Calculated properties

According to HSE06, CrWO4 (space group C2/m, #12) (temperature: 300) has a 4-phonon scattering normalised by total scattering for heat-transporting modes at 300 K (phonon Boltzmann equation, HSE06 hybrid DFT) of 2.6 % and a MFP below which phonons contribute 50% of κ_lat at 300 K (HSE06, BTE) of 86.5 nm.